crystal; symmetry; theory; energy relative to the composition-weighted average of Be2CdSe3 and Mg2CdSe3 in their Cc forms [meV per atom]
Cd2Be3MgSe6; P1, #1; HSE06; 22.20